Computed values

- CaO4V2 (P21/c): r2SCAN+U nearest-neighbour bond length d(V–O) 1.96 Å, nearest-neighbour bond length d(Ca–O) 2.34 Å
- NiO3Sn (R3c): r2SCAN+U nearest-neighbour bond length d(Sn–O) 2.03 Å, nearest-neighbour bond length d(Ni–O) 2.05 Å
- Cu2O4Sr (I41/a): r2SCAN nearest-neighbour bond length d(Cu–O) 1.83 Å, nearest-neighbour bond length d(Sr–O) 2.54 Å
- Hf3O10Sr4 (I4/mmm): r2SCAN nearest-neighbour bond length d(Hf–O) 2.06 Å, nearest-neighbour bond length d(Sr–O) 2.40 Å
- La3MnFeS7 (P63): r2SCAN nearest-neighbour bond length d(Fe–S) 2.23 Å, nearest-neighbour bond length d(Mn–S) 2.56 Å, nearest-neighbour bond length d(La–S) 2.87 Å
- ordered Cd0.25Zn0.75S (P-43m): r2SCAN nearest-neighbour bond length d(Zn–S) 2.35 Å, nearest-neighbour bond length d(Cd–S) 2.51 Å
- Al2S3 (I41/amd): r2SCAN nearest-neighbour bond length d(Al–S) 2.27 Å
- BrCr2ISe2 (Pmm2): r2SCAN+rVV10 nearest-neighbour bond length d(Cr–Se) 2.52 Å, nearest-neighbour bond length d(Cr–Br) 2.53 Å, nearest-neighbour bond length d(Cr–I) 2.70 Å
- ScGaO3 (C2/c): r2SCAN nearest-neighbour bond length d(Ga–O) 1.82 Å, nearest-neighbour bond length d(Sc–O) 2.03 Å
- BaOs2P2 (I4/mmm): r2SCAN nearest-neighbour bond length d(Os–P) 2.33 Å, nearest-neighbour bond length d(Ba–P) 3.45 Å
- NiSe2 (P-3m1): r2SCAN+rVV10 nearest-neighbour bond length d(Ni–Se) 2.38 Å
- Ca4MgN (Cmcm): r2SCAN+rVV10 nearest-neighbour bond length d(Ca–N) 2.33 Å, nearest-neighbour bond length d(Ca–Mg) 3.42 Å
- MnNi2Se3 (P21/m): r2SCAN+rVV10 nearest-neighbour bond length d(Ni–Se) 2.34 Å, nearest-neighbour bond length d(Mn–Se) 2.46 Å
- As2Se3 (P21/m): r2SCAN+rVV10 nearest-neighbour bond length d(As–Se) 2.43 Å
- NiAs-type MgTe: r2SCAN+rVV10 nearest-neighbour bond length d(Mg–Te) 2.96 Å
- FeNi2O4 (Fd-3m): r2SCAN+U nearest-neighbour bond length d(Fe–O) 1.90 Å, nearest-neighbour bond length d(Ni–O) 2.00 Å
- tetradymite-type Bi2Se2Te: r2SCAN+rVV10 nearest-neighbour bond length d(Bi–Se) 2.87 Å, nearest-neighbour bond length d(Bi–Te) 3.24 Å
- TlAcI (P-3m1): r2SCAN+rVV10 distance between nearest thallium atoms 2.98 Å, nearest-neighbour bond length d(Tl–Ac) 3.28 Å, nearest-neighbour bond length d(Ac–I) 3.43 Å
- ordered TiTe0.5Se1.5 (Pm): r2SCAN+rVV10 nearest-neighbour bond length d(Ti–Se) 2.53 Å, nearest-neighbour bond length d(Ti–Te) 2.78 Å
- NiPd2Te6 (P-31m): r2SCAN+rVV10 nearest-neighbour bond length d(Ni–Te) 2.59 Å, nearest-neighbour bond length d(Pd–Te) 2.71 Å
- Cd2CuGaSe4 (I-42m): r2SCAN+rVV10 nearest-neighbour bond length d(Cu–Se) 2.43 Å, nearest-neighbour bond length d(Ga–Se) 2.43 Å, nearest-neighbour bond length d(Cd–Se) 2.63 Å
- Ba2Yb(BO3)2Cl (P21/m): r2SCAN nearest-neighbour bond length d(B–O) 1.35 Å, nearest-neighbour bond length d(Yb–O) 2.22 Å, nearest-neighbour bond length d(Ba–O) 2.63 Å, nearest-neighbour bond length d(Ba–Cl) 3.17 Å
- HfS3 (P21/m): r2SCAN+rVV10 distance between nearest sulfur atoms 2.08 Å, nearest-neighbour bond length d(Hf–S) 2.58 Å
- Ag2Ba2NiO2Se2 (I4/mmm): r2SCAN nearest-neighbour bond length d(Ni–O) 2.11 Å, nearest-neighbour bond length d(Ba–O) 2.72 Å, nearest-neighbour bond length d(Ag–Se) 2.76 Å
- Ba8Rh2Au3 (C2/m): r2SCAN nearest-neighbour bond length d(Ba–Rh) 2.92 Å, nearest-neighbour bond length d(Ba–Au) 3.25 Å
- SrPt5 (P6/mmm): r2SCAN distance between nearest platinum atoms 2.69 Å, nearest-neighbour bond length d(Sr–Pt) 3.15 Å
- ordered Sn0.25Ge0.75Te (Pmmm): r2SCAN+rVV10 nearest-neighbour bond length d(Ge–Te) 2.95 Å, nearest-neighbour bond length d(Sn–Te) 3.02 Å
- As2BaCu6 (P4/mmm): r2SCAN nearest-neighbour bond length d(Cu–As) 2.42 Å, distance between nearest copper atoms 2.50 Å, nearest-neighbour bond length d(Ba–As) 3.44 Å
- FeNiP (P-62m): r2SCAN nearest-neighbour bond length d(Ni–P) 2.20 Å, nearest-neighbour bond length d(Fe–P) 2.36 Å
- CaMoO6Sr2 (Pmmn): r2SCAN nearest-neighbour bond length d(Mo–O) 1.86 Å, nearest-neighbour bond length d(Ca–O) 2.23 Å, nearest-neighbour bond length d(Sr–O) 2.56 Å
- cubic Cl6K2Te (Fm-3m): r2SCAN+rVV10 nearest-neighbour bond length d(Te–Cl) 2.54 Å, nearest-neighbour bond length d(K–Cl) 3.55 Å
- Mg2Na14Te9 (P-3): r2SCAN+rVV10 nearest-neighbour bond length d(Mg–Te) 2.82 Å, nearest-neighbour bond length d(Na–Te) 3.08 Å